First-principles data

r²SCAN run on monoclinic hafnium oxide (No. 14), point defect C_O, on O bonded to 4 Hf at 2.20 Å on average, magnetization 1 μB per cell at charge +1 and 0 μB per cell at charge 0, not the lowest-energy form at charge +1 (remark: one charge is never the lowest (negative U); the spin is unsure; such values missed their lab check) finished: luminescence band width at 0 K for capture of an electron by the defect with charge +1 = 0.51 eV
HSE run on 4H-silicon carbide, V_C–Cl_C complex, hh configuration (hexagonal C site + hexagonal C site), total magnetic moment 0 μB for q = +1 and 1 μB for q = 0 (remark: such values missed their lab check) finished: full width at half maximum of the emission band at 0 K for hole capture at charge 0 = 0.48 eV